{"compound": "SrAg8In3", "space_group": "#160", "method": "r2SCAN", "maximum ρλ over the transport axes [×10⁻¹⁶ Ω m²]": 18.4}